First-principles data

- cubic niobium [Im-3m], screw dislocation with Burgers vector 1/2⟨111⟩, b = 1/2⟨111⟩, ξ ∥ ⟨111⟩, dipole configuration under periodic boundary conditions, core spacing 24 Å: DFT (PBEsol) (remark: not checked against measurements) dislocation core energy per unit length (core radius rc = b) 0.189 eV/Å, dislocation formation volume per unit length 1.6 Å³/Å